{"compound": "AlC2SnTi4", "space_group": "P-6m2", "system": "neutral missing Al atom, supercell size: 32 atoms", "method": "hybrid DFT (HSE06)", "density of states within about 0.4 eV of the Fermi energy [states/eV per atom]": 0.392}
{"compound": "Zr2Ni2GeSb", "space_group": "I-42d", "method": "DFT (r2SCAN)", "density of states within about 0.4 eV of the Fermi energy [states/eV per atom]": 0.386}
{"compound": "Hf4S3SeTe4", "space_group": "Cm", "method": "MS1", "remark": "doubtful: it includes the strain energy of another functional's geometry", "mixing energy relative to HfSTe and HfSeTe in the P2/m structure [meV/atom]": 0.340}
{"compound": "B2Ta", "space_group": "P-3m1", "method": "rev-vdW-DF2", "density of states within about 0.4 eV of the Fermi energy [states/eV per atom]": 0.339}
{"compound": "Ge2Sb4SeTe7", "space_group": "Pm", "system": "I-for-Te substitution (site 2 of 7), 1 of 14 replaced", "method": "rev-vdW-DF2", "energy of substitution [eV]": 0.02}
{"compound": "Cd3STe2", "space_group": "P3m1", "system": "(11-20) surface, 11.1 Å film", "method": "DFT-PBEsol", "surface energy γ [J/m^2]": 0.23}
{"compound": "BeGeSb2", "space_group": "I-42d", "method": "DFT-PBEsol", "remark": "without LO-TO splitting", "highest Γ-point phonon frequency [cm^-1]": 502}
{"compound": "Hf4N15OTa2Zr10", "space_group": "P1", "method": "DFT (r2SCAN)", "lattice parameter a [Å]": 6.287, "lattice constant b [Å]": 6.317, "c [Å]": 9.972}
{"compound": "AsCsF4(100) slab", "space_group": "C2", "system": "d_slab = 11.4 Å", "method": "r²SCAN-L", "VBM depth below vacuum [eV]": 6.75}
{"compound": "Ba6Cu3Al2Ga19", "space_group": "C2", "system": "middle pair", "method": "DFT-PBEsol", "density of states within about 0.4 eV of the Fermi energy [states/eV per atom]": 0.348, "pair association energy (negative favors association) [eV]": 0.006}
{"compound": "AcCFN2", "space_group": "P2_1/m", "system": "Sb-for-C substitution, 1 of 6 replaced", "method": "DFT (r2SCAN)", "net spin magnetic moment per cell [Bohr magnetons]": 1, "maximum atom-resolved spin moment [Bohr magnetons]": 0.305}
{"compound": "Ge4NbNi3Ti4", "space_group": "Pm", "system": "Cu-for-Ni substitution (3-fold site), 1 of 6 replaced", "method": "SevenNet-l3i5 (machine-learned potential)", "energy of substitution [eV]": 0.72}